Calculated properties

PBEsol predicts that rhombohedral Ni₅Sn in R32, rhombohedral has a K0 of 202 GPa. HISS gives tetragonal LuRhAu₂ in P4/mmm, tetragonal a volume per atom of 17 A^3/atom. HSE06 gives Ni7Al in I4/mmm (+0.75% biaxial strain in the (100) plane) a calculated band gap Eg of 0.0 eV. PBEsol gives tetragonal Ti₂Rh in I4/mmm, tetragonal ((001) in-plane biaxial strain of -2.4%) an average electron speed at the Fermi level of 4.529 10⁵ m/s, a strain energy per atom of 16.37 meV/atom and an average in-plane normal stress (+ tensile, − compressive) of -7.302 GPa. MS0 predicts that monoclinic ScIn₂AlN₄ in C2/m, monoclinic has a hole effective mass (harmonic mean over directions) of 0.489 m0. MACE-MPA-0 (machine-learned potential) gives rhombohedral MnNi₂Zn₄ in R3̄m, rhombohedral a volume per atom of 13 A^3/atom. GW (G0W0 from r²SCAN) gives monoclinic Ca₆S₅Te in C2/m, monoclinic a calculated band gap Eg of 3.9 eV. PBEsol+SOC gives hexagonal MoVTe₄ in P6̄m2, hexagonal a magnetic moment of 0.1 μB/atom. PET-OMat-S (machine-learned potential) predicts that triclinic ordered Mo₀.₅W₀.₅O₃ in P1̄, triclinic has a shear sound speed (polycrystalline) of 2.356 km/s and a Debye temperature from elastic wave velocities of 320.5 K. HSE06 predicts that tetragonal BaLa₂Ag in P4mm, tetragonal has a K0 of 22 GPa. HSE06 predicts that monoclinic Cd₃Zn₃S₂Te₄ in Cm, monoclinic has a lowest optical-branch frequency at the BZ center (negative for an imaginary mode) of 26.81 cm^-1. HSE06 gives tetragonal ZrZnGa₂ in P4/mmm, tetragonal a K0 of 109 GPa. HSE06 predicts that monoclinic Rb₂SrCd₂O₄ in C2/m, monoclinic has a calculated band gap Eg of 2.7 eV. PET-MAD-S 1.6 (machine-learned potential) predicts that rhombohedral ordered In₀.₂₅Ga₀.₇₅P in R3m, rhombohedral has a volume per atom of 22 A^3/atom. PBEsol gives rhombohedral NaLi₂Sb in R3m, rhombohedral a calculated density of 2.692 g/cc, a mean nearest-neighbor separation of 2.784 angstrom, a cell length a of 4.703 angstrom, a unit cell dimension c of 15.33 angstrom and a ⟨d⟩ from the Sb site to its 10 NNs of 2.994 angstrom. HSE06+BSE predicts that InVO4 in Cmcm (+1.6% uniaxial strain along [100], other dimensions held) has a binding energy of the first direct exciton of 1.057 eV, a spectral position of the lowest-energy bright exciton of 3.759 eV and a refractive index at λ = 589 nm from the Bethe–Salpeter equation of 2.101.